Cs4Au2HI (Cmcm)
functional: r2SCAN+rVV10
n(I 5p) per atom summed over filled states: 5.7
VBM-referenced center of mass of the occupied I 5p partial DOS: -1.98 eV

Ba2Pd6AsP (R-3m)
functional: r2SCAN
resistivity–mean free path product along the worst axis: 32.9 ×10⁻¹⁶ Ω m²

NiIrO4 (Cmmm)
functional: r2SCAN+U
volume dependence of the magnetic moment, ∂ln m/∂ln V: 1.24
modulus of hydrostatic compression: 186 GPa

Sc3RhPd2Sn3 (P-62m), 119Sn Mössbauer spectrum
functional: r2SCAN
Sn IS vs. CaSnO3 or SnO2: 1.61 mm/s
electric quadrupole splitting at the tin nucleus: -0.75 mm/s
tin electric field gradient (Vzz): 8.83 ×10²¹ V/m²
EFG asymmetry parameter η at the Sn site: 0.36

LaAg12 (I4/mmm)
functional: r2SCAN
remark: metallic, and in good metals electrons carry most of the heat
K/μ: 3.52
longitudinal wave velocity: 3.63 km s⁻¹
shear-wave speed cs: 1.65 km s⁻¹
mean acoustic wave velocity: 1.86 km s⁻¹
TD: 207 K
minimum lattice thermal conductivity: 0.54 W m-1 K-1

RbCeSeS (R3m)
functional: r2SCAN+rVV10
rubidium electric field gradient (Vzz): -4.53 ×10²¹ V/m²
EFG asymmetry parameter η at the Rb site: 0.00
magnitude of the Rb quadrupole coupling constant: 14.6 MHz
highest-frequency Rb NQR line: 7.32 MHz
selenium electric field gradient (Vzz): 0.97 ×10²¹ V/m²
EFG asymmetry parameter η at the Se site: 0.00

Tl3TaSe2S2 (Fmm2)
functional: HSE06
computed minimum direct energy gap: 2.55 eV
computed band gap including spin-orbit coupling: 2.11 eV
computed SOC-corrected minimum direct gap: 2.28 eV

tetradymite-type Sb2Te2Se
functional: r2SCAN+rVV10
K/μ: 1.56
longitudinal wave velocity: 3.05 km s⁻¹
shear-wave speed cs: 1.80 km s⁻¹
mean acoustic wave velocity: 1.99 km s⁻¹
TD: 189 K
minimum lattice thermal conductivity: 0.37 W m-1 K-1

Fe2NiPdN (P4/mmm)
functional: r2SCAN
net magnetization: 1.32 μB/atom

SrCdOS (P63mc)
functional: r2SCAN
electron effective mass: 0.28 m_e

C9H27Si3Sn (R32)
functional: r2SCAN+rVV10
formation enthalpy: -0.19 eV per atom

La2RuIr3Ga4 (P-4m2), 99Ru Mössbauer spectrum
functional: r2SCAN
chemical isomer shift of Ru relative to ruthenium metal: -0.39 mm/s
Ru quadrupole coupling constant: 0.96 mm/s
ruthenium electric field gradient (Vzz): 12.4 ×10²¹ V/m²
EFG asymmetry parameter η at the Ru site: 0.00

Zr10CuSn7 (P-31m)
functional: r2SCAN
shortest Zr–Cu distance: 2.75 angstrom
shortest Zr–Sn distance: 2.83 angstrom
minimum Zr–Zr interatomic distance: 2.96 angstrom

Ba2Pt4Zn3Ge (P-4m2)
functional: r2SCAN
C_abs/V of a small sphere in water (400–700 nm): 22 μm²/μm³
C_abs/V of a small sphere in water (700–1350 nm): 5.3 μm²/μm³

Ag2OsCl4F2 (C2/m)
functional: r2SCAN+rVV10
electron mass parallel to the b-axis: 7.5 m_e
conduction-band effective mass at 24° from [10−1]: 8.1 m_e
conduction-band effective mass at 10° from [101]: 22 m_e

Ti5Rh4Pd (Pmmm)
functional: r2SCAN
Fermi-level density of states: 0.95 per eV per atom

WNi5Ir4 (P-1)
functional: r2SCAN
Fermi-level density of states: 0.96 per eV per atom

Cs2Cu3SnF12 (R-3m)
functional: r2SCAN
electron effective mass: 3.90 m_e

Cu3Au4Al2 (C2/m)
functional: r2SCAN
B0: 153 GPa

SrCaPtGa (Amm2)
functional: r2SCAN
remark: metallic, and in good metals electrons carry most of the heat
K/μ: 2.13
longitudinal wave velocity: 3.23 km s⁻¹
shear-wave speed cs: 1.74 km s⁻¹
mean acoustic wave velocity: 1.94 km s⁻¹
TD: 192 K
minimum lattice thermal conductivity: 0.41 W m-1 K-1

CsGaBr3 (P21/c)
functional: r2SCAN+rVV10
average Bader volume of Cs: 40.1 Å^3
average Bader volume of Ga: 15.9 Å^3
average Bader volume of Br: 41.9 Å^3

YCu2Ga3 (P6/mmm)
functional: r2SCAN
yttrium electric field gradient (Vzz): 4.13 ×10²¹ V/m²
EFG asymmetry parameter η at the Y site: 0.00
copper electric field gradient (Vzz): -0.45 ×10²¹ V/m²
EFG asymmetry parameter η at the Cu site: 0.00
magnitude of the Cu quadrupole coupling constant: 2.42 MHz
highest-frequency Cu NQR line: 1.21 MHz

Ca3PbS4 (Pmmm)
functional: r2SCAN
energy spacing of the two uppermost valence bands: 1.32 eV

BaCuAgGe2 (I-4m2)
functional: r2SCAN
resistivity–mean free path product along the worst axis: 16.5 ×10⁻¹⁶ Ω m²

Ca2CrVO6 (P21/c)
functional: r2SCAN+U
C11: 318 GPa
C12: 137 GPa
C13: 122 GPa
C22: 308 GPa
C23: 117 GPa
C33: 346 GPa

Ba2BiZnO5 (Cmc21)
functional: r2SCAN
imaginary dielectric function ε2 (interband only) at 3 eV: 1.4
imaginary dielectric function ε2 (interband only) at 5 eV: 3.6

ZrAuB (Cmcm)
functional: r2SCAN
imaginary dielectric function ε2 (interband only) at 0.5 eV: 25
imaginary dielectric function ε2 (interband only) at 0.75 eV: 19
imaginary dielectric function ε2 (interband only) at 1 eV: 22
imaginary dielectric function ε2 (interband only) at 1.25 eV: 21
imaginary dielectric function ε2 (interband only) at 1.5 eV: 21
imaginary dielectric function ε2 (interband only) at 2 eV: 18

YCuIn4 (Cmcm)
functional: r2SCAN
n(Y 4d) per atom summed over filled states: 2.1
occupied Y 4d band center relative to the Fermi level: -2.33 eV
n(Cu 3d) per atom summed over filled states: 9.7
occupied Cu 3d band center relative to the Fermi level: -3.82 eV
n(In 5s) per atom summed over filled states: 1.1
occupied In 5s band center relative to the Fermi level: -5.88 eV

RbSi (I41/acd)
functional: r2SCAN
in-plane (ab) hole effective mass: 1.5 m_e
hole effective mass along [001]: 1.9 m_e

Er2Pd2In (P4/mbm)
functional: r2SCAN
R(450 nm): 49 %
R(550 nm): 49 %
R(633 nm): 53 %
R(650 nm): 54 %

CaCu4Al (Cmmm)
functional: r2SCAN
magnitude of the Al quadrupole coupling constant: 6.06 MHz
highest-frequency Al NQR line: 1.81 MHz

TiRh5Ga4 (P4/mmm)
functional: r2SCAN
Fermi-level density of states: 0.38 per eV per atom